Calculated properties

Al$_3$Pd$_2$ in P$\bar{3}$m1, Pd excess of 0.2 at.% | PBEsol + transition-state theory with r2SCAN vibrations (remark: the same calculation in r2SCAN missed its lab check on diffusion in compounds; a lower path may exist) | E$_a$ of Pd net-transport diffusivity (not tracer) at 300 °C, ∥ c: 3.82 eV | log₁₀ of the c-axis Pd diffusivity for net mass transport (not the tracer diffusivity) in cm²/s at 100 °C: -48.5 | log₁₀ of the c-axis Pd diffusivity for net mass transport (not the tracer diffusivity) in cm²/s at 300 °C: -30.5 | log₁₀ of the c-axis Pd diffusivity for net mass transport (not the tracer diffusivity) in cm²/s at 400 °C: -25.5
palladium monosilicide in Pnma, Pd excess of 0.2 at.% | r2SCAN + transition-state theory with r2SCAN vibrations (remark: this method missed its lab check on diffusion in compounds; a lower path may exist) | activation energy for net-transport (not tracer) diffusion of Pd along the a axis at 300 °C: 1.34 eV | log10 of the mass-transport (non-tracer) diffusion coefficient of Pd along the a axis in cm²/s at 100 °C: -24.5 | log10 of the mass-transport (non-tracer) diffusion coefficient of Pd along the a axis in cm²/s at 300 °C: -18.2 | log10 of the mass-transport (non-tracer) diffusion coefficient of Pd along the a axis in cm²/s at 400 °C: -16.5 | pre-exponential term D$_0$ of Pd diffusion along [100] (net transport, not tracer): 4e-07 cm²/s | activation volume for net-transport (non-tracer) diffusion of Pd along the a axis: -0.61 atomic volumes